Computed values

With TM, we obtain for Mg₂ZnZr₂ (I4/mmm, no. 139) (remark: doubtful: it includes the strain energy of another functional's geometry) a formation energy per atom of -0.10 eV atom⁻¹.
With r2SCAN-L, we obtain for Ga(Zr)⁰ in GaSeZr (P4/nmm, no. 129) (24-atom supercell, referenced to the pure elements) (remark: doubtful: it includes the strain energy of another functional's geometry) a defect formation energy of 3.27 eV.
With DFT-PBEsol, we obtain for Fe8Al7Pt (Cmmm) (middle pair) (remark: doubtful: the cells may differ in a second way, such as a distortion that only some of them made, so their differences needn't come from the stated change) an energy change ΔE on forming the pair from isolated defects of 0.084 eV.
Calculations on the (110) surface of Mn2ZnGa (Fm-3m) (8.3 Å film) with PBEsol+DMFT yield a max. long-lived d moment (PM state) of 3.685 μB and a largest instantaneous d-electron local moment of 3.779 μB.
With N12, we obtain for a (112̄0)-oriented surface of Hg₂SeTe₄Zn₃ (R3m, no. 160) (4.4 Å thick film) a conduction band minimum below the vacuum level of 3.30 eV.
With DFT (LDA), we obtain for the (110) surface of rock-salt InAs (Fm-3m) (8.0 Å film) a N(E) within ~0.2 eV of EF of 0.432 states/eV per atom.
With DFT-PBEsol, we obtain for the (10-10) surface of Y6AlTe2 (P-62m) (7.1 Å film) a γ_surf of 0.83 J m⁻².
Calculations on a (112̄0)-oriented surface of Al₃Cu₃Ni (R3m, no. 160) (4.0 Å thick film) with hybrid DFT (HSE06) (remark: doubtful: it includes the strain energy of another functional's geometry) yield a γ_surf of 1.52 J m⁻².
Calculations on a (010)-oriented surface of Mo₄V (C2/m, no. 12) (8.7 Å thick film) with rev-vdW-DF2 yield a N(E) within ~0.2 eV of EF of 0.880 states/eV per atom.
Calculations on a two-dimensional (2D) nanosheet of Bi₂Sb₂Se₅Te with PBEsol+D3 yield an ionization potential (IP) of 5.48 eV.
With DFT (r2SCAN), we obtain for a neutral C vacancy in Ti2TaC2N (P-3m1) (24-atom cell) a N(E) within ~0.4 eV of EF of 0.338 states/eV per atom.
With DFT-PBEsol, we obtain for a thin film exposing the (101) face of cadmium monoxide (about 10 Å thick, with magnesium in place of the outermost cadmium) an ionization potential (IP) of 5.38 eV.
With hybrid DFT (HSE06), we obtain for C₂CrMo₃N₂ (P3m1, no. 156) (remark: doubtful: it includes the strain energy of another functional's geometry) a formation energy per atom of -0.10 eV atom⁻¹.
With DFT (LDA), we obtain for the (110) surface of Mn2As (F-43m) (9.7 Å film) (remark: doubtful) a magnetic moment per atom of 0.30 μ_B/atom.
With DFT-PBEsol, we obtain for keatite (silicon(IV) oxide) a formation energy per atom of -2.85 eV atom⁻¹. In experiments on SiO2 (alpha, P3121), the formation enthalpy is -910.94 kJ/mol (298 K).
With SG4, we obtain for a (001)-oriented surface of C₂MoU (Pnma, no. 62) (5.5 Å thick film) a work function Φ of 4.64 eV.
Calculations on a (010)-oriented surface of BeCs₂O₂ (C2/m, no. 12) (5.9 Å thick film) with hybrid DFT (HSE06) yield a γ_surf of 0.10 J m⁻².
With r2SCAN+rVV10, we obtain for diiron silicide (P6̄2m, no. 189) a computed energy gap of 0.00 eV.
Calculations on Ir(Ga)⁰ in Ga₃Ir₂Sc₃ (P31m, no. 157) (24 atoms/cell) with hybrid DFT (HSE06) yield a N(E) within ~0.4 eV of EF of 0.473 states/eV per atom.
With MACE-MPA-0 (machine-learned potential), we obtain for V(Ni)⁰ (site 1 of 4) in Al₆CuNi₄Pt (P4mm, no. 99) (24-atom supercell, referenced to the pure elements) a defect formation energy of 1.19 eV.
With SOGGA11, we obtain for Ca(Mn) in Fe₂MnSi (Fm3̄m, no. 225) (1 out of 8) a N(E) within ~0.4 eV of EF of 0.846 states/eV per atom, a degree of spin polarisation around EF of 64.16 %, a net spin magnetization integrated over the cell of 19 μB and a highest spin magnetic moment among all atomic sites of 2.630 μB.
Calculations on N(O) (6-fold site) in Ca₄F₂O₃ (C2/m, no. 12) (1 out of 9) with DFT-PBEsol (remark: doubtful: two programs disagree under PBEsol) yield a highest spin magnetic moment among all atomic sites of 0.753 μB.
With PET-MAD-S 1.6 (machine-learned potential), we obtain for a (100)-oriented surface of AuPdSb₂Sn₆ (C2, no. 5) (11.6 Å thick film) (remark: doubtful: the cells may differ in a second way, such as a distortion that only some of them made, so their differences needn't come from the stated change) a γ_surf of 0.28 J m⁻².
With r2SCAN+D3(BJ), we obtain for V(As)⁰ (site 7 of 8) in ordered In₀.₆₂₅Al₀.₃₇₅As (Cm, no. 8) (32 atoms/cell) a computed highest occupied to lowest unoccupied eigenvalue gap of 0.000 eV.